Calculated properties

Formula, System, Method, Remark, "Binding energy of occupied level 20, counted from the highest, with levels of like energy grouped [eV]", "Binding energy of occupied level 21, counted from the highest, with levels of like energy grouped [eV]", "Binding energy of occupied level 22, counted from the highest, with levels of like energy grouped [eV]", "Binding energy of occupied level 23, counted from the highest, with levels of like energy grouped [eV]", "Binding energy of occupied level 24, counted from the highest, with levels of like energy grouped [eV]"
gaseous AlMe2(acac), name: (acetylacetonato)dimethylaluminium, G0W0@ωB97X-D3(BJ)//ωB97X-D3(BJ), not checked against measurements, 21.2, 23.2, 24.5, 25.3, 32.3